{"formula": "W2Mo2Si5Ge3", "sg": "I4mm", "xc": "r2SCAN+rVV10", "density of states within about 0.4 eV of the Fermi level [states/eV per atom]": 0.129}
{"formula": "RhCu4", "sg": "I4/m", "xc": "MACE-MPA-0 (machine-learned potential)", "shear modulus (Hill average) [GPa]": 51.73, "Young's modulus (Hill average) [GPa]": 139.4, "elastic constant C11 [GPa]": 208.6, "elastic constant C12 [GPa]": 116.4, "elastic constant C13 [GPa]": 134.0, "elastic constant C33 [GPa]": 183.6}
{"formula": "Fr2Rb3KH6", "sg": "Cm", "xc": "r2SCAN", "formation energy [eV per atom]": -0.23}
{"formula": "Cs2Li2SSe", "sg": "P4mm", "xc": "HSE06", "remark": "doubtful", "mean electron effective mass [electron masses]": 0.64}
{"formula": "Ti6Nb4CoPd", "sg": "I4/mmm", "case": "+0.5% biaxial strain in the (110) plane", "xc": "r2SCAN", "density of states within about 0.4 eV of the Fermi level [states/eV per atom]": 1.253, "energy relative to the unstrained cell [meV/atom]": 0.215, "mean in-plane stress, positive in tension [GPa]": 0.543}
{"formula": "MgCd2SeSTe", "sg": "Cm", "case": "+3% biaxial strain in the (001) plane", "xc": "HSE06", "theoretical band gap [eV]": 1.94}
{"formula": "Hf2ZrSnSe8", "sg": "C2/m", "xc": "r2SCAN", "remark": "doubtful: it includes the strain energy of another functional's geometry", "formation energy [eV per atom]": -1.23}
{"formula": "TiCoAl", "sg": "I4mm", "case": "-1% uniaxial strain along [001]", "xc": "r2SCAN", "resistivity from phonons at 300 K (in the basal plane) [μΩ cm]": 58.52, "resistivity from phonons at 300 K (along c) [μΩ cm]": 40.84, "electron-phonon coupling constant λ": 0.618, "electrons' mean free path at 300 K [nm]": 3.267}
{"formula": "Na2YBiO4", "sg": "P2/m", "case": "at 2.5 GPa", "xc": "SevenNet-l3i5 (machine-learned potential)", "volume [Å³ per atom]": 14.4}
{"formula": "TaV", "sg": "P4/nmm", "case": "2 + 2 superlattice", "xc": "PBEsol", "resistivity at 300 K [μΩ cm]": 28.1}
{"formula": "PdNi2Tl", "sg": "P4/mmm", "xc": "HSE03", "remark": "doubtful", "lowest optical phonon at the zone centre (negative if imaginary) [cm⁻¹]": 83.42}
{"formula": "Mg2Sc2Pd", "sg": "I4/mmm", "xc": "HSE06", "bulk modulus [GPa]": 59}
{"formula": "PdNiSi2", "sg": "Pmn21", "case": "on the lattice of CoNiSi2", "xc": "r2SCAN", "electron-phonon coupling constant λ": 0.317, "electrons' mean free path at 300 K [nm]": 11.40}
{"formula": "BaCu2HfSe4", "sg": "I222", "xc": "r2SCAN", "mean electronic relative permittivity": 6.435, "long-wavelength refractive index (mean over directions)": 2.537}
{"formula": "V2Al5Zn", "sg": "Cmmm", "xc": "PBEsol", "transverse speed of sound in a polycrystal [km/s]": 4.755, "elastic Debye temperature [K]": 643.0}
{"formula": "wurtzite BeO", "sg": "P63mc", "case": "-1.5% uniaxial strain along [0001]", "xc": "rSCAN", "theoretical band gap [eV]": 8.46, "expt.": "unstrained BeO (P63mc): band gap = 10.6 eV"}